Simulation summary

| formula | system | theory | remark | Eth (thermochemical, 0 K) [eV] |
|---|---|---|---|---|
| the gas-phase ion-pair formation e⁻ + PdCl2 → PdCl⁺ + Cl⁻ + e⁻ | - | CCSD(T)//ωB97X-D3(BJ) | not checked against measurements | 8.44 |
| gas-phase dissociative electron attachment e⁻ + CF3COMe → CH3C(O)CF2 + F⁻ | parent molecule: 1,1,1-trifluoroacetone | B2GP-PLYP-D3(BJ)//ωB97X-D3(BJ) | not checked against measurements | 1.56 |
| the gas-phase dissociative electron attachment e⁻ + YCl3(OMe2) → YCl2(OMe2) + Cl⁻ | - | PBE0-D3(BJ)//ωB97X-D3(BJ) | not checked against measurements | 2.03 |
| gas-phase ion-pair formation e⁻ + Hf(CH2SiMe3)Cl3 → Hf(CH2SiMe3)Cl2⁺ (rearranged) + Cl⁻ + e⁻ | - | PBE0-D3(BJ)//ωB97X-D3(BJ) | not checked against measurements | 7.50 |
| gas-phase dissociative ionization e⁻ + Si(OH)(OMe)3 → Si(OMe)3⁺ + OH + 2 e⁻ | - | PBE0-D3(BJ)//ωB97X-D3(BJ) | not checked against measurements | 11.81 |
| gas-phase dissociative electron attachment e⁻ + LaCl2(OMe) → LaCl2 + OCH3⁻ | - | CCSD(T)//ωB97X-D3(BJ) | not checked against measurements | 3.54 |
| gas-phase dissociative electron attachment e⁻ + AlMe3(NCMe) → AlMe3⁻ + MeCN | NCMe: acetonitrile | B2GP-PLYP-D3(BJ)//ωB97X-D3(BJ) | not checked against measurements | 0.86 |
| gas-phase dissociative electron attachment e⁻ + ZnEt(iBu) → ZnEt + iBu⁻ | - | PBE0-D3(BJ)//ωB97X-D3(BJ) | not checked against measurements | 2.85 |
| gas-phase dissociative ionization e⁻ + ZnH(SMe) → ZnH + SMe⁺ + 2 e⁻ | - | PBE0-D3(BJ)//ωB97X-D3(BJ) | not checked against measurements | 12.38 |
| gas-phase dissociative ionization e⁻ + GeHEt3 → GeHEt2 + C2H5⁺ + 2 e⁻ | - | r2SCAN-D4//ωB97X-D3(BJ) | not checked against measurements | 11.22 |
| gas-phase dipolar dissociation e⁻ + Pt(CO)2(NH3) → Pt(CO)(NH3)⁻ + CO⁺ + e⁻ | - | ωB97M-V//ωB97X-D3(BJ) | not checked against measurements; unsure, as CCSD(T) disagrees | 14.53 |
| dissociative electron attachment to gas-phase CHFI2 yielding CFI2⁻ + H | - | PBE0-D3(BJ)//ωB97X-D3(BJ) | not checked against measurements | 1.47 |
| the gas-phase dissociative ionization e⁻ + SnF3I → SnF3⁺ + I + 2 e⁻ | - | CCSD(T)//ωB97X-D3(BJ) | not checked against measurements | 12.62 |
| the gas-phase dissociative electron attachment e⁻ + ZnMe(hfac) → Zn(hfac)⁻ + CH3 | hfac: hexafluoroacetylacetonato | PBE0-D3(BJ)//ωB97X-D3(BJ) | not checked against measurements | 0.75 |
| the gas-phase ion-pair formation e⁻ + InMe2(OCH2CF3) → InMe2⁺ + OCH2CF3⁻ + e⁻ | - | B2GP-PLYP-D3(BJ)//ωB97X-D3(BJ) | not checked against measurements | 7.05 |
| the gas-phase ion-pair formation e⁻ + TiOBr2 → TiOBr⁺ + Br⁻ + e⁻ | - | r2SCAN-D4//ωB97X-D3(BJ) | not checked against measurements | 8.55 |
| gas-phase electron-impact dissociative ionization e + NiCl(OH) → Ni(OH)⁺ + Cl + 2e | - | PBE0-D3(BJ)//ωB97X-D3(BJ) | not checked against measurements | 12.56 |
| the gas-phase dissociative electron attachment e⁻ + SCl → S⁻ + Cl | - | CCSD(T)//ωB97X-D3(BJ) | not checked against measurements | 0.77 |
| gas-phase dissociative ionization e⁻ + GaMe3(AsH3) → GaMe3⁺ + AsH3 + 2 e⁻ | - | B2GP-PLYP-D3(BJ)//ωB97X-D3(BJ) | not checked against measurements | 8.82 |
| dissociative electron ionisation of an isolated IrI molecule (products: Ir, I⁺, 2 e⁻) | - | CCSD(T)//ωB97X-D3(BJ) | not checked against measurements; includes a large, rough spin-orbit shift | 12.82 |
| the gas-phase dissociative ionization e⁻ + SnMe2(OH)2 → SnMe(OH)2⁺ + CH3 + 2 e⁻ | - | r2SCAN-D4//ωB97X-D3(BJ) | not checked against measurements | 9.87 |
| gas-phase ion-pair formation e⁻ + HfCl3(StBu) → HfCl3⁻ + StBu⁺ (rearranged) + e⁻ | - | ωB97M-V//ωB97X-D3(BJ) | not checked against measurements | 8.92 |
| gas-phase dissociative electron attachment e⁻ + SiMe2(nPr) → SiMe(nPr) + CH3⁻ | - | ωB97M-V//ωB97X-D3(BJ) | not checked against measurements | 2.51 |
| gas-phase dissociative ionization e⁻ + Sc(vinyl)Cl2 → Sc(vinyl)Cl⁺ + Cl + 2 e⁻ | - | PBE0-D3(BJ)//ωB97X-D3(BJ) | not checked against measurements | 11.52 |